Calculated properties

formula	space group	system	functional	remark	result
a-InGaZnO4 obtained at a quenching rate of 3 K ps⁻¹	-	O atom (neighbours Ga at 1.93 Å (which has 4 O), Zn at 1.93 Å (4 O), In at 2.10 Å (5 O), Zn at 2.34 Å (5 O); H at 2.04 Å; 1.78 Å from the defect) at an O vacancy with one H 3.7 Å away (charge -1; as H on metal; the missing O was bonded to 1 In, 1 Ga and 2 Zn; the metals nearest to the vacant site are Ga at 1.2 Å, Ga at 1.7 Å, Ga at 2.8 Å, Zn at 3.0 Å and In at 3.3 Å)	HSE06 on r²SCAN geometries	such values missed their lab check; a learned potential made the glass; it may ionize in a larger cell; metals trap two of the electrons, and in HSE06 such forms are almost never as stable as charge +1	NQCC C_Q for ¹⁷O 4.17 MHz; EFG tensor asymmetry 0.67
α-quartz silicon(IV) oxide	No. 154	S_O–Hf_Si complex, charge +1, spin 1/2, about C1 symmetry, nucleus: O with 1 Si at 1.61 Å and 1 Hf at 1.89 Å, 2.9 Å from the atom with the most spin	r²SCAN on HSE06 geometries	in a test radical the isotropic part was over 25% off the all-electron value	isotropic hyperfine parameter a for ¹⁷O -4.60 MHz; ¹⁷O anisotropic HFCC A_aniso (A∥ = A_iso + 2A_aniso) -3.38 MHz
bilayer of PtSSe (S-Pt-Se from the bottom) sliding from AbC AcB to AbC BaC stacking	-	sites lettered from the bottom, anions in capitals	optB86b-vdW	not checked against measurements; sensitive to the choice of valence shells	interlayer binding energy in AbC BaC stacking 24.88 meV Å⁻²; ΔE_slide out of the AbC BaC stacking configuration 33.39 meV per unit cell; sliding energy barrier per unit area, starting from AbC BaC stacking 2.935 meV Å⁻²; ΔE_slide out of the AbC AcB stacking configuration 21.99 meV per unit cell; maximum interlayer shear stress for sliding out of AbC BaC stacking 675 MPa
the second transition state in the aqueous cleavage of the Si-Si bond of SiH(OSiH3)2-SiH3 (a cluster model of silicon's native oxide) by NH2O⁻	-	3 further explicit waters, etchant at 1 mol/L, associative path; at this point: Si-Si breaks	ωB97M-V/SMD//B3LYP-D4	-	Wiberg bond index of the Si–Si bond to the leaving group 0.26; IAO partial charge of the central Si 1.56 e; intrinsic atomic orbital (IAO) charge of the departing silicon -0.20 e